Calculated properties

formula, system, theory, max. bond angle Cl-Nb-O [degrees]
gaseous NbCl4(OiPr), name: tetrachloro(isopropoxo)niobium, ωB97X-D3(BJ), 171